[HSE06] beta-Si3N4 [P63/m], Ge on N's site, on the N site with 3 Si neighbours at a mean 1.73 Å, net spin 0 μB at charge +3 and 1 μB at charge +2, in a metastable form at charge +3 (remark: a lower electronic state was found; one charge is never the lowest (negative U); one vibration describes it poorly; such barriers missed their lab check, and real ones can be far lower): classical capture barrier from the configuration-coordinate curves (hole capture at charge +2) = 0.42 eV, Marcus capture barrier (hole capture at charge +2) = 0.27 eV
[LAK] B2BeIr5Mg2 [P4/mbm], r2SCAN lattice parameters and atomic positions: product ρλ of resistivity and mean free path (constant mean free path, along a) = 20.4 ×10⁻¹⁶ Ω m², product ρλ of resistivity and mean free path (constant mean free path, along c) = 6.70 ×10⁻¹⁶ Ω m², product ρλ of resistivity and mean free path (constant mean free path, from the conductivity's mean over directions) = 12.1 ×10⁻¹⁶ Ω m²